compound  symmetry  case  theory  remark  result
Sc2AsSe  P4/mmm  neutral Se-on-Sc antisite (next to 4 As and 2 Se), 32-atom cell  WC  -  density of states within about 0.4 eV of the Fermi energy 0.454 states/eV per atom
CuZn8  I4/mmm  -  DFT (PBEsol)  -  density of states within about 0.2 eV of the Fermi energy 0.326 states/eV per atom
As5GaIn5N  P1  neutral missing As atom (V_As) (site 4 of 5), 24-atom simulation cell  AM05  doubtful  net magnetic moment of the simulation cell (spin only) 0.074 Bohr magnetons; largest on-site spin moment 0.012 Bohr magnetons
S10TaZr4  C2/m  -  r2SCAN+D3(BJ)  -  heat of formation -1.74 eV atom⁻¹
CaRh3Sn2  P6mm  neutral missing Rh atom (V_Rh), vs. pure elements, 36 atoms/cell  PET-MAD-S 1.6 (machine-learned potential)  -  formation energy E_f 1.05 eV
CNTa4 (010)  C2/m  slab thickness = 7.7 Å  DFT (PBEsol)  -  surface formation energy 3.48 J m⁻²
Ti6Sn2O  Fm-3m  neutral Sn vacancy, 36-atom cell, from the pure elements  DFT-LDA  doubtful: it includes the strain energy of another functional's geometry  formation energy E_f 3.33 eV
AuCuGa2O4  P-6m2  -  DFT (PBEsol)  -  heat of formation -1.30 eV atom⁻¹
As4In7P3  Imm2  neutral As on the In site (As_In) (site 2 of 4), 28-atom simulation cell  GW (G0W0@r2SCAN)  -  calculated widest gap in the density of states around E_F 0.392 eV; calculated ε(lowest unoccupied) − ε(highest occupied) 0.392 eV
NbCrSi  P-62m  (10-10) surface, 5.7 Å film  HSE06 hybrid DFT  -  density of states within about 0.2 eV of the Fermi energy 0.466 states/eV per atom; spin polarization P close to the Fermi level -48.67 %; largest on-site spin moment 2.930 Bohr magnetons
FePt5  P4/mmm  (110) surface, 5.8 Å film  r2SCAN meta-GGA  -  net spin moment 0.70 Bohr magnetons per atom
Ag2BaS4V  I222  neutral missing Ag atom (Va_Ag), 32-atom simulation cell  HSE06 hybrid DFT  -  net magnetic moment of the simulation cell (spin only) 3.25 Bohr magnetons; largest on-site spin moment 0.951 Bohr magnetons
BiNa2Rb (110)  Fm-3m  slab thickness = 16.9 Å  HISS  -  E_vac − E_CBM 2.49 eV
Co2Fe7Ni4Pt  P2/m  -  r2SCAN+rVV10  -  density of states within about 0.4 eV of the Fermi energy 0.692 states/eV per atom; spin polarization P close to the Fermi level -62.42 %; largest on-site spin moment 3.115 Bohr magnetons
TaPt5  C2/m  (110) surface, 14.1 Å film  r2SCAN meta-GGA  -  mean nearest-neighbor separation 2.694 Å; film thickness measured between the outermost atomic centers 12.81 Å; minimum interatomic distance 2.584 Å
RuPt4Cu2Al  P4/mmm  neutral Cu vacancy (next to 4 Al and 8 Pt), 32-atom cell  r2SCAN meta-GGA  -  avg. 1NN radial relaxation around the defect (+ outward, − inward) -0.036 Å; max. displacement of host atoms 0.093 Å
PtS6SnTi  R3  sheet, 3-layer-thick film  mTASK  doubtful  hole effective mass (harmonic mean over directions) 0.786 m_0
BiLa3Sb3Y  Immm  -  r2SCAN meta-GGA  -  average distance between Y and its 6 nearest neighbours 3.228 Å
MoRh9Ta2  P4/mmm  neutral missing Rh atom (V_Rh) (site 4 of 4), vs. pure elements, 48 atoms/cell  MACE-MPA-0 (machine-learned potential)  -  formation energy E_f 2.64 eV
SrFeO6I  P312  S substituting for I, 1 in 6  DFT (PBEsol)  not the ground state  net magnetic moment of the simulation cell (spin only) 25 Bohr magnetons; largest on-site spin moment 3.859 Bohr magnetons
HfTaSi  -  (001) film, about 7 Å thick (on the ordered crystal's own axes), with Zr for the outermost Hf  r2SCAN meta-GGA  -  density of states within about 0.2 eV of the Fermi energy 0.663 states/eV per atom
BaGa  R-3m  neutral Ga interstitial, 28-atom cell  MS0  -  calculated ε(lowest unoccupied) − ε(highest occupied) 0.000 eV
BiScSe3 (010)  P2_1/m  slab thickness = 5.9 Å  HSE06 hybrid DFT  -  valence band maximum below the vacuum level 5.43 eV
Fe3ScTi2 (101)  P4/mmm  slab thickness = 11.2 Å  DFT (PBEsol)  -  net spin moment 0.20 Bohr magnetons per atom
Ru2Co2Cu4Al7Cd  I4mm  far pair  MACE-MPA-0 (machine-learned potential)  -  pair binding energy (negative = bound) -0.724 eV
Nb8Rh (110)  I4/mmm  slab thickness = 13.7 Å  r2SCAN+rVV10  -  surface formation energy 2.81 J m⁻²
C3Nb2Ta3Ti  P3m1  -  DFT-LDA  -  density of states within about 0.4 eV of the Fermi energy 0.556 states/eV per atom
AsClSe  -  neutral missing Cl atom (V_Cl) in a sheet, 36-atom simulation cell  PBEsol+D3(BJ)  doubtful  E_vac − E_CBM 4.60 eV
AuBiCaSe3 (010)  P2_1/m  slab thickness = 8.1 Å  GW (G0W0@PBEsol)  -  calculated lowest direct bandgap 2.168 eV
InSn3  P63/mmc  (0001) surface, 8.2 Å film  DFT (PBEsol)  -  mean nearest-neighbor separation 3.218 Å; film thickness measured between the outermost atomic centers 5.570 Å; minimum interatomic distance 3.186 Å
InPd2Zn  P4/mmm  neutral In on the Pd site (In_Pd), vs. pure elements, 32 atoms/cell  DFT (PBEsol)  -  formation energy E_f 1.58 eV
Ca3Si4Zn2 (110)  C2/m  slab thickness = 7.7 Å  r2SCAN meta-GGA  -  density of states within about 0.2 eV of the Fermi energy 0.275 states/eV per atom